Computed values

| Formula | Symmetry | Case | Method | Remark | Result |
|---|---|---|---|---|---|
| Sc3NiGa3Ge2 | P-62m | - | HSE06 hybrid DFT | - | computed bandgap 0.0 eV |
| rhombohedral IrSc6O12 | R-3 | neutral vacancy on the O sublattice (3-fold site), pure-element reservoirs, 38-atom supercell | DFT (PBEsol) | - | formation energy E_f 2.7 eV |
| orthorhombic AgIrMoW | Pmm2 | - | HSE06 hybrid DFT | doubtful: it includes the strain energy of another functional's geometry | formation energy 0.2 eV per atom |
| monoclinic MnBa2O3 | C2/c | S-for-O substitution (site 2 of 4), 1 of 12 replaced | PBEsol+U | not the ground state | total spin magnetic moment of the cell 20 μ_B; maximum site-projected spin moment 4.499 μ_B |
| monoclinic CrClBr2 | C2/m | freestanding sheet, N = 2 layers | HSE06 hybrid DFT | - | net magnetization 0.8 Bohr magnetons per atom |
| cubic AlCoMn2 | F-43m | vanadium-for-Mn substitution (next to 4 Co and 4 Mn), 1 of 16 replaced | r²SCAN+rVV10 | doubtful | ΔE_sub -0.2 eV |
| monoclinic Ni11YSi | C2/m | neutral Y on the Ni site (next to 12 Ni, 1 Si and 1 Y), supercell size: 26 atoms | r²SCAN+rVV10 | - | near-Fermi-level density of states (DOS, window half-width ≈ 0.4 eV) 0.940 states/eV per atom; spin polarisation of the electronic states near the Fermi level -41.08 %; total spin magnetic moment of the cell 5.615 μ_B; maximum site-projected spin moment 0.495 μ_B |
| monoclinic Ta4CS5 | C2/m | - | r2SCAN meta-GGA | - | formation energy -1.1 eV per atom |
| Cs2SnBr4I2 | I4/mmm | - | PET-OMAD-S (machine-learned potential) | - | G_VRH 6.06 GPa; Young's modulus (Voigt–Reuss–Hill average) 15.31 GPa; elastic modulus C11 18.72 GPa; elastic modulus C12 4.73 GPa; elastic modulus C13 8.55 GPa; elastic modulus C33 15.49 GPa |
| rhombohedral YSiO | R-3m | neutral vacancy on the O sublattice, pure-element reservoirs, 24-atom supercell | MS2 | doubtful: it includes the strain energy of another functional's geometry | formation energy E_f 6.4 eV |
| K2NiF4-type ZrBa2O4 | - | S-for-O substitution (next to 2 Zr), 1 of 20 replaced | HSEsol | - | computed widest gap in the density of states around EF 4.118 eV; computed ε(lowest unoccupied) − ε(highest occupied) 4.118 eV |
| monoclinic Ni4PtPd3Fe4Co4 | C2/m | - | EAM (force field) | - | G_VRH 53.75 GPa; Young's modulus (Voigt–Reuss–Hill average) 145.0 GPa; ω_max(Γ) of the simulation cell 284.2 cm^-1; enthalpy of mixing ΔH_mix from the P2/m end members CoFePdNi and CoFePtNi 7.390 meV per atom; ν (Hill average) 0.348; longitudinal sound speed in the polycrystalline material 4.730 km s⁻¹ |
| triclinic ordered Ta0.5Nb0.5W2 | P-1 | - | N12 | - | formation energy -0.1 eV per atom |
| tetragonal Ba4SbTe2Br | I4/mmm | (100)-oriented surface, 13.8 Å thick | SCAN | - | E_vac − E_CBM 2.4 eV |
| tetragonal NbRb2O3F | I4mm | - | r²SCAN+D3(BJ) | doubtful | CBM effective mass 0.46 m₀ |
| monoclinic Pb12S10TeSe | C2/m | - | r2SCAN meta-GGA | doubtful | directionally averaged hole effective mass (harmonic mean) 0.150 m₀ |
| Mg14ZrAl | Amm2 | Au substituting for Mg (site 5 of 7), 1 in 28 | SOGGA | - | near-Fermi-level density of states (DOS, window half-width ≈ 0.4 eV) 0.453 states/eV per atom |
| monoclinic InBi2SbSTe5 | Pm | - | mBEEF | doubtful | CBM effective mass 0.18 m₀ |
| Ti3Mo2 | R-3m | (0001) surface, 18.3 Å film | HSE06 hybrid DFT | doubtful: it includes the strain energy of another functional's geometry | specific surface energy 2.6 J/m^2 |
| D022 Al3V | I4/mmm | - | rev-vdW-DF2 | - | near-Fermi-level density of states (DOS, window half-width ≈ 0.4 eV) 0.282 states/eV per atom |
| orthorhombic Ga3NPAs | Imm2 | (100)-oriented surface, 3.7 Å thick | MGGAC | - | E_vac − E_CBM 4.1 eV |
| rhombohedral ordered Ga0.5Al0.5Bi | R3m | (11-20)-oriented surface, 11.2 Å thick | rev-vdW-DF2 | - | ionization energy 4.4 eV |
| monoclinic Ga2In5P2As5 | Cm | Ge-for-P substitution (next to 1 Ga and 3 In), 1 of 6 replaced | DFT-LDA | doubtful: it includes the strain energy of another functional's geometry | ΔE_sub 1.4 eV |
| tetragonal ordered InP0.25As0.5Sb0.25 | P-42m | neutral As on the Sb site, pure-element reservoirs, 32-atom supercell | DFT (PBEsol) | - | formation energy E_f -0.4 eV |